Computed values

At the r2SCAN+rVV10 level, Rb2Cu2ZrSe4 (C222) shows a ρ of 4.94 g cm⁻³, an energy relative to the most stable decomposition products of 22 meV per atom and a cohesion energy of 4.11 eV per atom. At the DFT-r2SCAN level, erniggliite (Tl2SnAs2S6) shows an effective hole mass mh* along the direction of largest mass of 2.23 m₀, a splitting between the top two valence bands at the VBM of 0.23 eV, a minimum interband spacing to the next-higher band over near-edge electron states of 1.20 eV and a minimum splitting between the top two valence bands near the VBM of 0.11 eV. According to PBEsol, from the optical spectrum, SrZn2 (Imma) (wavelength: 555, thickness: 10) has a ħω_p (Drude) of 3.78 eV. At the r2SCAN+rVV10 level, SnB2O3F2 (P31m, no. 157) (remark: without LO-TO splitting) shows an ω_max(Γ) of 1021 cm⁻¹. At the DFT-r2SCAN level, BaOs4P4H (Amm2, no. 38) (no spin) shows a volume per atom of 20.4 Å³ per atom. At the DFT-r2SCAN level, Cu3Se2 (P-421m) shows a bandwidth of hyperbolic dispersion of 0.00 eV, a CIE 1976 a,b chroma of 10, a L* value of 52, a CIELAB red–green component of 5, a colour coordinate b* of -9 and a lowest plasma energy ħω_p over all polarisations of 2.27 eV. At the r2SCAN, quasi-harmonic to first order level, Ti2BC (P-3m1, no. 164) shows an average linear CTE at 300 K (r2SCAN) of 4.9 ×10⁻⁶ K⁻¹, a r2SCAN average linear TEC in the range 300–1000 K of 6.5 ×10⁻⁶ K⁻¹ and an average Grüneisen parameter at 300 K (r2SCAN) of 1.00. According to evGW0 from r2SCAN, scheelite-type YAsO4 has a minimum vertical QP gap in eigenvalue-only self-consistent GW with fixed W (evGW0) of 7.39 eV.